Computed values

electron-impact fragmentation of RhOI gas into the cation RhI⁺ and the atomic anion O⁻; B2GP-PLYP-D3(BJ)//ωB97X-D3(BJ) (remark: not checked against measurements; includes a large, rough spin-orbit shift; a ground state's spin is unsure); thermochemical threshold energy at 0 K 10.95 eV
gas-phase dissociative electron attachment e⁻ + SiMe3(CF3) → SiMe2(CF3) + CH3⁻; ωB97M-V//ωB97X-D3(BJ) (remark: not checked against measurements); thermochemical threshold energy at 0 K 4.04 eV
gas-phase ion-pair formation e⁻ + Cu(acac)(N2) → Cu(N2)⁺ + acac⁻ + e⁻, acac: acetylacetonato; B2GP-PLYP-D3(BJ)//ωB97X-D3(BJ) (remark: not checked against measurements); thermochemical threshold energy at 0 K 8.31 eV
gas-phase DEA reaction CoF(NH2) + e⁻ → Co(NH2) + F⁻; B2GP-PLYP-D3(BJ)//ωB97X-D3(BJ) (remark: not checked against measurements); thermochemical threshold energy at 0 K 2.29 eV
the gas-phase dissociative electron attachment e⁻ + MoO2ClBr → MoO2Cl⁻ + Br; PBE0-D3(BJ)//ωB97X-D3(BJ) (remark: not checked against measurements; a ground state's spin is unsure); thermochemical threshold energy at 0 K 1.13 eV
the gas-phase dissociative ionization e⁻ + PbBr3 → PbBr2⁺ + Br + 2 e⁻; PBE0-D3(BJ)//ωB97X-D3(BJ) (remark: not checked against measurements); thermochemical threshold energy at 0 K 10.20 eV
the gas-phase dissociative electron attachment e⁻ + ZnH(iPr) → ZnH + iPr⁻; PBE0-D3(BJ)//ωB97X-D3(BJ) (remark: not checked against measurements); thermochemical threshold energy at 0 K 2.89 eV
gas-phase dissociative electron attachment e⁻ + SiMe(NHMe) → SiMe⁻ + NHMe; r2SCAN-D4//ωB97X-D3(BJ) (remark: not checked against measurements); thermochemical threshold energy at 0 K 3.08 eV
gas-phase dissociative electron attachment e⁻ + TiF4(NMe3) → TiF4⁻ + NMe3; r2SCAN-D4//ωB97X-D3(BJ) (remark: not checked against measurements); thermochemical threshold energy at 0 K -0.19 eV
gas-phase dissociative electron attachment e⁻ + RhH(chd) → RhH⁻ + chd, chd: 1,3-cyclohexadiene; B2GP-PLYP-D3(BJ)//ωB97X-D3(BJ) (remark: not checked against measurements; spin-contaminated); thermochemical threshold energy at 0 K 1.86 eV
reaction Nb(SH)4(g) + e⁻ → Nb(SH)3⁺(g) + SH⁻(g) + e⁻; ωB97M-V//ωB97X-D3(BJ) (remark: not checked against measurements); thermochemical threshold energy at 0 K 8.58 eV
ionizing electron collision that splits a free ZrCl molecule to give Cl + Zr⁺ + 2e; CCSD(T)//ωB97X-D3(BJ) (remark: not checked against measurements; a ground state's spin is unsure; an atom's spin-orbit lowering may be too small); thermochemical threshold energy at 0 K 11.11 eV
electron-impact fragmentation of AsH2I gas into the cation AsH2⁺ and the atomic anion I⁻; CCSD(T)//ωB97X-D3(BJ) (remark: not checked against measurements); thermochemical threshold energy at 0 K 8.38 eV
the gas-phase ion-pair formation e⁻ + Al(OEt)3 → Al(OEt)2⁻ + OEt⁺ (rearranged) + e⁻; B2GP-PLYP-D3(BJ)//ωB97X-D3(BJ) (remark: not checked against measurements); thermochemical threshold energy at 0 K 9.78 eV
OH⁺ + TaF3 + 2e⁻ fragmentation channel of gas-phase TaF3(OH) under electron impact; ωB97M-V//ωB97X-D3(BJ) (remark: not checked against measurements); thermochemical threshold energy at 0 K 17.63 eV
electron-impact fragmentation of WHCl2 gas into the cation WHCl⁺ and the atomic anion Cl⁻; B2GP-PLYP-D3(BJ)//ωB97X-D3(BJ) (remark: not checked against measurements); thermochemical threshold energy at 0 K 9.17 eV
gas-phase ion-pair formation e⁻ + GeMe(OMe)3 → GeMe(OMe)2⁺ + OCH3⁻ + e⁻; ωB97M-V//ωB97X-D3(BJ) (remark: not checked against measurements); thermochemical threshold energy at 0 K 9.03 eV
gas-phase dissociative ionization e⁻ + MoCpMe → MoCp + CH3⁺ + 2 e⁻; CCSD(T)//ωB97X-D3(BJ) (remark: not checked against measurements; some of this molecule's thresholds have a large triples correction); thermochemical threshold energy at 0 K 12.96 eV
electron-induced breakup of a free Ag(OH) molecule into atomic silver, the OH⁺ cation and 2 outgoing electrons; r2SCAN-D4//ωB97X-D3(BJ) (remark: not checked against measurements); thermochemical threshold energy at 0 K 15.31 eV
gas-phase dissociative ionization e⁻ + Nb(O)Me3 → Nb(O)Me2⁺ + CH3 + 2 e⁻; r2SCAN-D4//ωB97X-D3(BJ) (remark: not checked against measurements); thermochemical threshold energy at 0 K 10.24 eV
electron-impact fragmentation of MoFCl3 gas into the cation MoFCl2⁺ and the atomic anion Cl⁻; r2SCAN-D4//ωB97X-D3(BJ) (remark: not checked against measurements); thermochemical threshold energy at 0 K 8.93 eV
the gas-phase dissociative electron attachment e⁻ + SiH2(NHtBu) → SiH(NHtBu)⁻ + H; CCSD(T)//ωB97X-D3(BJ) (remark: not checked against measurements); thermochemical threshold energy at 0 K 2.11 eV
gas-phase ion-pair formation e⁻ + HfCl4(thf) → HfCl3(thf)⁺ + Cl⁻ + e⁻, thf: tetrahydrofuran; B2GP-PLYP-D3(BJ)//ωB97X-D3(BJ) (remark: not checked against measurements); thermochemical threshold energy at 0 K 6.97 eV
the gas-phase dissociative electron attachment e⁻ + SiFCl2I → SiFCl2 + I⁻; ωB97M-V//ωB97X-D3(BJ) (remark: not checked against measurements); thermochemical threshold energy at 0 K 0.26 eV
gas-phase ion-pair formation e⁻ + ZnCl(OPh) → Zn(OPh)⁺ + Cl⁻ + e⁻; B2GP-PLYP-D3(BJ)//ωB97X-D3(BJ) (remark: not checked against measurements; a ground state's spin is unsure); thermochemical threshold energy at 0 K 8.48 eV
gas-phase DEA reaction AlH(NCO) + e⁻ → Al(NCO)⁻ + H; B2GP-PLYP-D3(BJ)//ωB97X-D3(BJ) (remark: not checked against measurements); thermochemical threshold energy at 0 K 1.35 eV
gas-phase DEA reaction VO2Br + e⁻ → VOBr⁻ + O; CCSD(T)//ωB97X-D3(BJ) (remark: not checked against measurements; a large triples correction); thermochemical threshold energy at 0 K 3.99 eV
gas-phase ion-pair formation e⁻ + SiMe3(NiPr2) → SiMe3⁻ + NiPr2⁺ (rearranged) + e⁻; B2GP-PLYP-D3(BJ)//ωB97X-D3(BJ) (remark: not checked against measurements); thermochemical threshold energy at 0 K 8.20 eV
the gas-phase dissociative electron attachment e⁻ + CHClBr2 → CClBr2⁻ + H; B2GP-PLYP-D3(BJ)//ωB97X-D3(BJ) (remark: not checked against measurements); thermochemical threshold energy at 0 K 1.72 eV
gas-phase dissociative electron attachment e⁻ + ZrCl3(OPh) → ZrCl3 + OPh⁻; PBE0-D3(BJ)//ωB97X-D3(BJ) (remark: not checked against measurements); thermochemical threshold energy at 0 K 1.96 eV
gas-phase dissociative ionization e⁻ + Hf(NMe2)3(OEt) → Hf(NMe2)2(OEt)⁺ + NMe2 + 2 e⁻; r2SCAN-D4//ωB97X-D3(BJ) (remark: not checked against measurements); thermochemical threshold energy at 0 K 9.25 eV
gas-phase dissociative ionization e⁻ + SnMe(OH)2 → Sn(OH)2⁺ + CH3 + 2 e⁻; B2GP-PLYP-D3(BJ)//ωB97X-D3(BJ) (remark: not checked against measurements); thermochemical threshold energy at 0 K 10.18 eV